First-principles data

According to r²SCAN+D3(BJ)-ATM+SOC, a neutral Zr-site vacancy (site 1 of 4) in VZr4CN4 in #1 (simulation box of 30 atoms) has a density of states within about 0.4 eV of the Fermi energy of 0.326 states/eV per atom.

At the HISS level, a neutral Ta vacancy in TaPd5Zn4 in P4/mmm (40-atom cell) shows a density of states within about 0.4 eV of the Fermi energy of 0.257 states/eV per atom.

At the DFT-PBEsol level, La on the U site in InNi2U in #225 (substitution level 1/8) shows a density of states within about 0.4 eV of the Fermi energy of 1.586 states/eV per atom, a DOS spin polarization near E_F of 5.10 %, a net spin magnetic moment per cell of 0.947 Bohr magnetons and a largest local spin magnetic moment μ_spin of 0.738 Bohr magnetons.

At the hybrid DFT (HSE06) level, Cd substituting for In (site 4 of 4) in Ca2LaIn9 in P4/mmm (1 in 18) shows a density of states within about 0.4 eV of the Fermi energy of 0.410 states/eV per atom.

At the DFT (LDA) level, NiSr2O3Cl in #129 shows a density of states within about 0.4 eV of the Fermi energy of 0.457 states/eV per atom, a DOS spin polarization near E_F of -0.28 % and a largest local spin magnetic moment μ_spin of 0.552 Bohr magnetons.

At the DFT-PBEsol level, a neutral H interstitial defect in Pt3Y7 in #186 (simulation box of 40 atoms) (remark: doubtful: the cells may differ in a second way, such as a distortion that only some of them made, so their differences needn't come from the stated change) shows a density of states within about 0.4 eV of the Fermi energy of 1.197 states/eV per atom.

According to BEEF-vdW, Ge on the Al site (next to 2 Co, 2 Ni and 4 Pt) in Al6Ni2Pt3Co in #12 (substitution level 1/12) (remark: not the ground state) has a density of states within about 0.4 eV of the Fermi energy of 0.419 states/eV per atom, a DOS spin polarization near E_F of -13.36 %, a net spin magnetic moment per cell of 2.113 Bohr magnetons and a largest local spin magnetic moment μ_spin of 0.956 Bohr magnetons.

At the DFT (LDA) level, Sn4IrPd3La2 in #21 shows a density of states within about 0.4 eV of the Fermi energy of 0.610 states/eV per atom.